Calculated properties

* gas-phase reaction TiCl3(NHEt) → TiCl3(NH2) + C2H4: transition-state theory on ωB97M-V//PBE0-D3(BJ) (remark: not checked against measurements) lg(k∞/s⁻¹) at T = 200 °C -19.8, lg(k∞/s⁻¹) at T = 300 °C -13.9, lg(k∞/s⁻¹) at T = 400 °C -9.7
* the gas-phase reaction PH2Cl → PH + HCl: transition-state theory on r2SCAN-D4//ωB97M-V (remark: not checked against measurements; the products need a change of spin) lg(k∞/s⁻¹) at T = 200 °C -17.5, lg(k∞/s⁻¹) at T = 300 °C -12.0, lg(k∞/s⁻¹) at T = 400 °C -8.0
* the gas-phase reaction Ti(NHEt)(NMe2)3 → TiH(NMe2)3 + HN=CHMe: transition-state theory on ωB97M(2)//PBE0-D3(BJ) (remark: not checked against measurements; the saddle lies below the separated products) lg(k∞/s⁻¹) at T = 200 °C -7.4, lg(k∞/s⁻¹) at T = 300 °C -3.9, lg(k∞/s⁻¹) at T = 400 °C -1.3
* gas-phase reaction Ge(NiPr2)4 → GeH(NiPr2)3 + iPrN=CMe2: transition-state theory on ωB97M(2)//PBE0-D3(BJ) (remark: not checked against measurements) lg(k∞/s⁻¹) at T = 200 °C -16.7, lg(k∞/s⁻¹) at T = 300 °C -11.4, lg(k∞/s⁻¹) at T = 400 °C -7.7
* gas-phase reaction AsH2(NHtBu) → AsH2(NH2) + Me2C=CH2: transition-state theory on r2SCAN-D4//PBE0-D3(BJ) (remark: not checked against measurements) lg(k∞/s⁻¹) at T = 200 °C -14.8, lg(k∞/s⁻¹) at T = 300 °C -9.8, lg(k∞/s⁻¹) at T = 400 °C -6.3
* the gas-phase reaction Sb(NiPr2)3 → Sb(NHiPr)(NiPr2)2 + propene: transition-state theory on ωB97M(2)//PBE0-D3(BJ) (remark: not checked against measurements) lg(k∞/s⁻¹) at T = 200 °C -16.8, lg(k∞/s⁻¹) at T = 300 °C -11.5, lg(k∞/s⁻¹) at T = 400 °C -7.8
* gas-phase reaction Be(NEt2)2 → BeH(NEt2) + EtN=CHMe: transition-state theory on ωB97M-V//PBE0-D3(BJ) (remark: not checked against measurements; the saddle lies below the separated products) lg(k∞/s⁻¹) at T = 200 °C -5.3, lg(k∞/s⁻¹) at T = 300 °C -2.1, lg(k∞/s⁻¹) at T = 400 °C 0.2
* the gas-phase reaction V(NEt2)4 → V(NHEt)(NEt2)3 + C2H4: transition-state theory on r2SCAN-D4//PBE0-D3(BJ) (remark: not checked against measurements) lg(k∞/s⁻¹) at T = 200 °C -14.7, lg(k∞/s⁻¹) at T = 300 °C -9.8, lg(k∞/s⁻¹) at T = 400 °C -6.4